Formula & Space group & Case & Method & Remark & Result \\
\hline
LaIrGa2 & P21/m & - & DFT (r2SCAN) & - & field gradient Vzz (Ir) 21.9 ×10²¹ V/m²; field gradient's asymmetry (Ir) 0.60 \\
chalcopyrite AlGaAs$_{2}$ & I$\bar{4}$2d, No. 122 & Al interstitial (Al$_{\mathrm{i}}$) & r2SCAN with HSE06 band edges & further charges may be stable & zero phonon line (electron capture at charge +3) 1.51 eV; relaxation energy (electron capture at charge +3) 0.07 eV; emission peak if radiative (electron capture at charge +3) 1.44 eV; emission width at 300 K (electron capture at charge +3) 0.14 eV \\
FeMnNbTi & P4mm, No. 99 & - & DFT (r2SCAN) & - & Neel temperature 356 K; mean field temperature 451 K; magnon bandwidth 297 meV; fastest magnon speed 30 km/s; slowest magnon speed 17 km/s \\
orthorhombic Ba$_{2}$SiO$_{4}$ & - & N atom occupying an O lattice site (N$_{\mathrm{O}}$), Wyckoff 4c, x = 0.49, y = 0.25, z = 0.58, in the chemical potential limit that most favors the defect & r2SCAN with HSE06 band edges & - & formation energy with Fermi level at valence band top (charge +3) -1.49 eV; formation energy with Fermi level at valence band top (charge +2) -1.53 eV; formation energy with Fermi level at valence band top (charge +1) 0.04 eV \\